1. L12 Ni₃Pt: r2SCAN magnetic moment 0.7 μB per atom; vs lab value: saturation moment per atom = 0.415 μB (Cu3Au type, 0 K, ordered state)
2. Cs₂F₆FeLi [#164]: HSEsol magnetic moment 0.5 μB per atom
3. BCo₃Nb₃ [#227]: PBE magnetic moment 0.2 μB per atom
4. B₂CuNi₈V₄ [#121]: PBE magnetic moment 0.3 μB per atom